Calculated properties

compound	symmetry	case	theory	remark	result
LaRu2AsP	I4mm	-	LDA+U+SOC	-	D(E) averaged from about 0.2 eV below to about 0.2 eV above EF 0.519 states/eV per atom
Fe7Ni	Pmmm	-	DFT (PBEsol)	-	D(E) averaged from about 0.2 eV below to about 0.2 eV above EF 1.186 states/eV per atom; spin polarisation in the vicinity of the Fermi level -11.55 %; maximum local spin moment 2.549 μB
rhombohedral GaInAs2	R-3m, rhombohedral	-	BLYP	-	D(E) averaged from about 0.2 eV below to about 0.2 eV above EF 0.565 states/eV per atom; mean Fermi velocity ⟨vF⟩ 7.654 10⁵ m/s
orthorhombic Cr2MoGe	Ama2, orthorhombic	(010)-plane biaxial strain: -1%	DFT-LDA	-	D(E) averaged from about 0.2 eV below to about 0.2 eV above EF 0.699 states/eV per atom
hexagonal RuMoSi	P-6m2, hexagonal	lattice fixed to that of MoRuGe	DFT (PBEsol)	-	D(E) averaged from about 0.2 eV below to about 0.2 eV above EF 0.406 states/eV per atom; mean Fermi velocity ⟨vF⟩ 4.967 10⁵ m/s; modulus of rigidity (Hill average) 86.60 GPa; VRH Young's modulus 230.1 GPa; C11 379.4 GPa; C12 246.0 GPa
1T-PdTe2	-	(10-10)-plane biaxial strain: +3%	MGGAC	-	D(E) averaged from about 0.2 eV below to about 0.2 eV above EF 0.439 states/eV per atom; mean Fermi velocity ⟨vF⟩ 5.649 10⁵ m/s
cubic CuAu3	Pm-3m, cubic	-	DFT-LDA	doubtful	D(E) averaged from about 0.2 eV below to about 0.2 eV above EF 0.330 states/eV per atom
orthorhombic Ga2Au5Ca	Immm, orthorhombic	-	HSE06 hybrid DFT	-	D(E) averaged from about 0.2 eV below to about 0.2 eV above EF 0.339 states/eV per atom